Simulation summary

DFT (r2SCAN) run on TiB (space group Pnma), dilute Si solute (remark: it replaces B; with a chemical potential of -1.79 eV for the replaced atom) finished: heat of solution with respect to the pure elemental solute = -0.83 eV